Computed values

compound  symmetry  theory  result  observed
K₂(AsF₆)F₂  C2/m, no. 12  r2SCAN  electron effective mass for density of states calculations 22 mₑ; effective density of states in the conduction band at 300 K 2.6e+21 per cm³; separation between the lowest conduction band and the next one of the same spin 2.95 eV; energy separation to the opposite-spin conduction band minimum 2.98 eV; density-of-states mass m_d* for holes 25 mₑ; effective density of states in the valence band at 300 K 3.2e+21 per cm³  -
C3H9N9O  P21  r²SCAN+rVV10  electron effective mass for density of states calculations 8.0 mₑ; effective density of states in the conduction band at 300 K 5.7e+20 per cm³; energy separation between the two lowest conduction bands 0.00 eV; m_h 11 mₑ; density-of-states mass m_d* for holes 18 mₑ; effective density of states in the valence band at 300 K 1.9e+21 per cm³  -
BaSrAsBr  R3m, no. 160  r²SCAN+rVV10  electron effective mass for density of states calculations 1.1 mₑ; effective density of states in the conduction band at 300 K 2.9e+19 per cm³; energy separation between the two lowest conduction bands 1.86 eV; m_h 3.2 mₑ; density-of-states mass m_d* for holes 8.2 mₑ; effective density of states in the valence band at 300 K 5.9e+20 per cm³  -
TbEr(PO₄)₂  I4̄m2, no. 119  r2SCAN  electron effective mass for density of states calculations 3.9 mₑ; effective density of states in the conduction band at 300 K 2e+20 per cm³; energy separation between the two lowest conduction bands 0.07 eV; m_h 3.1 mₑ; density-of-states mass m_d* for holes 4.2 mₑ; effective density of states in the valence band at 300 K 2.2e+20 per cm³  -
C₈H₂O₄F₄·2H₂O  P2₁/c, no. 14  r²SCAN+rVV10  electron effective mass for density of states calculations 12 mₑ; effective density of states in the conduction band at 300 K 1.1e+21 per cm³; energy separation between the two lowest conduction bands 0.00 eV; m_h 6.0 mₑ; density-of-states mass m_d* for holes 6.6 mₑ; effective density of states in the valence band at 300 K 4.3e+20 per cm³  -
4H-ZnSe  -  r2SCAN  electron effective mass for density of states calculations 0.13 mₑ; effective density of states in the conduction band at 300 K 1.2e+18 per cm³; energy separation between the two lowest conduction bands 0.96 eV; m_h 0.98 mₑ; density-of-states mass m_d* for holes 1.6 mₑ; effective density of states in the valence band at 300 K 4.9e+19 per cm³  ZnSe (F-43m): hole mass 0.6 m_e (density-of-states)
MgMnIn2Br6  P-1  r²SCAN+U+rVV10  electron effective mass for density of states calculations 0.44 mₑ; effective density of states in the conduction band at 300 K 7.2e+18 per cm³; separation between the lowest conduction band and the next one of the same spin 0.22 eV; m_h 2.2 mₑ; density-of-states mass m_d* for holes 4.0 mₑ; effective density of states in the valence band at 300 K 2e+20 per cm³  -
BaBr2·H2O  Pnma  r2SCAN  electron effective mass for density of states calculations 0.36 mₑ; effective density of states in the conduction band at 300 K 5.4e+18 per cm³; energy separation between the two lowest conduction bands 0.07 eV; m_h 1.9 mₑ; density-of-states mass m_d* for holes 2.0 mₑ; effective density of states in the valence band at 300 K 7.1e+19 per cm³  -
MoBr₂Cl₃  P1̄, no. 2  r²SCAN+U+rVV10  electron effective mass for density of states calculations 3.1 mₑ; effective density of states in the conduction band at 300 K 1.4e+20 per cm³; separation between the lowest conduction band and the next one of the same spin 0.07 eV; energy separation to the opposite-spin conduction band minimum 1.13 eV; m_h 3.1 mₑ; density-of-states mass m_d* for holes 3.2 mₑ  -
CsLiCeBr6  P-31c  r²SCAN+rVV10  electron effective mass for density of states calculations 36 mₑ; effective density of states in the conduction band at 300 K 5.3e+21 per cm³; energy separation between the two lowest conduction bands 0.00 eV; m_h 10 mₑ; density-of-states mass m_d* for holes 12 mₑ; effective density of states in the valence band at 300 K 1e+21 per cm³  -
CsKMnCl₄  P2₁/m, no. 11  r²SCAN+U+rVV10  electron effective mass for density of states calculations 0.61 mₑ; effective density of states in the conduction band at 300 K 1.2e+19 per cm³; separation between the lowest conduction band and the next one of the same spin 0.11 eV; m_h 2.0 mₑ; density-of-states mass m_d* for holes 5.3 mₑ; effective density of states in the valence band at 300 K 3.1e+20 per cm³  -
Ba₂LaRuO₆  R3̄, no. 148  r2SCAN  electron effective mass for density of states calculations 1.8 mₑ; effective density of states in the conduction band at 300 K 6.1e+19 per cm³; separation between the lowest conduction band and the next one of the same spin 0.39 eV; m_h 3.2 mₑ; density-of-states mass m_d* for holes 4.1 mₑ; effective density of states in the valence band at 300 K 2.1e+20 per cm³  -
K₂TeBr₂Cl₄  I4/m, no. 87  r²SCAN+rVV10  electron effective mass for density of states calculations 2.3 mₑ; effective density of states in the conduction band at 300 K 8.9e+19 per cm³; energy separation between the two lowest conduction bands 0.66 eV; m_h 1.5 mₑ; density-of-states mass m_d* for holes 1.8 mₑ; effective density of states in the valence band at 300 K 5.9e+19 per cm³  -
CdVSbO6  P-31c  r2SCAN  electron effective mass for density of states calculations 2.7 mₑ; effective density of states in the conduction band at 300 K 1.1e+20 per cm³; energy separation between the two lowest conduction bands 0.00 eV; m_h 2.5 mₑ; density-of-states mass m_d* for holes 5.8 mₑ; effective density of states in the valence band at 300 K 3.5e+20 per cm³  -
C₁₃H₉BrO  P1̄, no. 2  r²SCAN+rVV10  electron effective mass for density of states calculations 13 mₑ; effective density of states in the conduction band at 300 K 1.1e+21 per cm³; energy separation between the two lowest conduction bands 0.15 eV; m_h 28 mₑ; density-of-states mass m_d* for holes 14 mₑ; effective density of states in the valence band at 300 K 1.3e+21 per cm³  -
BaBe₂AsP  I4mm, no. 107  r2SCAN  electron effective mass for density of states calculations 0.77 mₑ; effective density of states in the conduction band at 300 K 1.7e+19 per cm³; energy separation between the two lowest conduction bands 0.28 eV; m_h 0.35 mₑ; density-of-states mass m_d* for holes 0.85 mₑ; effective density of states in the valence band at 300 K 2e+19 per cm³  -